Computed values

DFT (PBEsol) predicts that Y2ZrSiO7 in Cm has a heat of formation of -3.41 eV per atom. PET-OMat-S (machine-learned potential) gives Sc5GaN6 in C2/m a heat of formation of -1.63 eV per atom.